Formula, Symmetry, Case, Functional, Density of states within about 0.2 eV of the Fermi level [states/eV per atom]
In3Te2, R-3m, "(11-20) surface, 6.5 Å film", HISS, 0.187